First-principles data

tetragonal LaPt<sub>3</sub>As (I4mm) by r2SCAN → avg. Bader charge (La) 1.70 e, avg. Bader charge (Pt) -0.60 e, avg. Bader charge (As) 0.10 e
rhombohedral HgHfSe<sub>2</sub> (R-3m) by r2SCAN+rVV10 shifted to the HSE06 gap → calculated absorption threshold measured from the band-gap energy 0.02 eV, direct-transition absorption onset at α = 10 × 10⁴ cm⁻¹ 1.90 eV, coefficient of direct absorption for 589 nm light 18 per μm, limiting efficiency of a 0.5-micrometre-thick solar cell based on the direct absorption spectrum 25.0 %
monoclinic C<sub>30</sub>H<sub>30</sub>O<sub>6</sub>S<sub>2</sub> (C2) by r2SCAN+rVV10 → average Bader volume of C 10.1 Å3, average Bader volume of H 6.6 Å3, average Bader volume of O 15.4 Å3, average Bader volume of S 15.2 Å3
orthorhombic Li<sub>2</sub>PbNiO<sub>4</sub> (Imma) by r2SCAN+U → maximum local spin magnetic moment μ<sub>spin</sub> within a sphere 1.70 μB, ΔE (lowest non-altermagnetic order minus lowest altermagnetic order) -8.4 meV per magnetic atom